First-principles data

Q: What does r²SCAN give for a (0 0 1) slab of CsBr$_3$ (cesium tribromide) [No. 62] (14.3 Å thick film)?
A: The electron affinity χ is 4.1 eV.

Q: What does GGA-PBEsol give for ZnPb$_5$S$_5$Te [No. 8] (remark: doubtful: it relaxed to a cell whose proportions differ from the given one's by over 8%)?
A: The calculated largest gap near E$_F$ is 0.801 eV and the calculated gap between the highest occupied and lowest unoccupied levels is 0.801 eV.